intermetallic TiIrAg2 (P4/mmm, #123) by PET-OMat-S (machine-learned potential) => ΔEf -0.1 eV per atom
In2SSe2 (R-3m, #166) by optB86b-vdW => ΔEf -0.5 eV per atom
intermetallic Sc3TiIr4 (P4/mmm, #123) by SCAN (remark: doubtful: it includes the strain energy of another functional's geometry) => ΔEf -1.2 eV per atom
indium gallium aluminum phosphide In3Ga3AlP7 (R3m, #160) by BEEF-vdW (remark: doubtful: it includes the strain energy of another functional's geometry) => ΔEf -0.3 eV per atom
Cd3Zn4Te7 (R3m) by LDA => ΔEf -0.4 eV per atom
MgZn2SSe2 (Immm) by optB88-vdW (remark: doubtful: it includes the strain energy of another functional's geometry) => ΔEf -0.8 eV per atom
magnesium mercury telluride MgHg6Te7 (R3m, #160) by GGA-PBEsol => ΔEf -0.2 eV per atom
hafnium tantalum tungsten carbide HfTaW2C4 (Cmmm, #65) by GGA-PBEsol => ΔEf -0.4 eV per atom
TlGa2Al3As6 (P3m1) by GGA-PBEsol => ΔEf -0.3 eV per atom
barium hafnium arsenide BaHfAs2 (R-3m, #166) by r²SCAN => ΔEf -1.3 eV per atom
intermetallic Mo6AlSn (Pm-3, #200) by LAK => ΔEf -0.1 eV per atom
silver niobium oxide AgNbO3 (P4mm, #99) by GGA-PBEsol => ΔEf -1.9 eV per atom